Formula & Symmetry & Case & Method & Remark & Result \\
\hline
Cs$_{2}$VF$_{6}$ & Fm-3m & Sb-for-vanadium substitution, 1 in 4 & BEEF-vdW & doubtful: it includes the strain energy of another functional's geometry & substitution energy 3.26 eV \\
CaCo2SiGe & I4mm & neutral Ca vacancy, 25-atom cell & r2SCAN meta-GGA & - & density of states within about 0.4 eV of the Fermi level 0.478 states/eV per atom \\
CaZnPtGe$_{2}$(100) surface & I-4m2 & 6.2 Å film & r2SCAN meta-GGA & doubtful & density of states within about 0.2 eV of the Fermi level 0.372 states/eV per atom \\
CaRh2Si2 & I4/mmm & (100) surface, 6.1 Å film & rVV10 & doubtful & density of states within about 0.2 eV of the Fermi level 0.545 states/eV per atom \\
NbV$_{2}$C$_{2}$ & R-3m & neutral C monovacancy, 35-atom cell & rev-vdW-DF2 & - & density of states within about 0.4 eV of the Fermi level 0.540 states/eV per atom \\
MnIr$_{3}$(111) surface & Pm-3m & 4.4 Å film & HSE06 hybrid DFT & - & work function 4.87 eV \\
HfMoAs & P31m & neutral H interstitial, 27-atom cell & WC & - & density of states within about 0.4 eV of the Fermi level 0.360 states/eV per atom \\
LaAgAsF & - & (100)-oriented slab, about 8 Å thick (on the ordered crystal's own axes), with H for the outermost F & DFT (PBEsol) & - & work function 3.69 eV \\
CdIn$_{4}$Sb$_{4}$S & Cm & Ge-for-Sb substitution (site 4 of 4), 1 in 12 & rev-vdW-DF2 & doubtful: it includes the strain energy of another functional's geometry & substitution energy 0.88 eV \\
ZrSiO$_{4}$ & I4$_{1}$/amd & As-for-Si substitution, 1 in 6 & DFT-LDA & doubtful & net spin moment of the cell 0.364 μB; largest spin moment on one atom 0.093 μB \\
CuHf$_{2}$Bi$_{3}$ & P-4m2 & As-for-Bi substitution (8-fold site), 1 in 12 & r2SCAN meta-GGA & - & lattice constant a 4.007 Å; lattice constant c 8.621 Å; mean distance from the doped site to its 8 nearest neighbours 2.801 Å; change in volume per atom -1.996 % \\
LaNiSiN(100) surface & P4/nmm & 7.6 Å film & optB86b-vdW & doubtful: it includes the strain energy of another functional's geometry & surface energy 1.75 J/m2 \\
Ti$_{8}$Ru$_{3}$Pd & P4/mmm & neutral Pd monovacancy, 48-atom cell & r²SCAN+SOC & - & density of states within about 0.4 eV of the Fermi level 0.919 states/eV per atom \\
CuHgInTe$_{3}$(010) surface & Cm & 6.7 Å film & r2SCAN meta-GGA & - & surface energy 0.29 J/m2 \\
In$_{3}$Al$_{2}$P$_{4}$As(010) surface & Imm2 & 4.1 Å film & r2SCAN meta-GGA & - & ionization energy 5.44 eV \\
ordered InP$_{0.75}$Sb$_{0.25}$ & P1 & Te-for-Sb substitution, 1 in 4 & DFT (PBEsol) & - & computed gap between filled and empty levels 0.000 eV \\